At the rVV10 level, AlNi4U [F-43m, cubic] shows a V/N of 13.9 Å^3/atom.
At the MS-B86bl level, ZrPd8 [I4/mmm] shows a V/N of 15.3 Å^3/atom.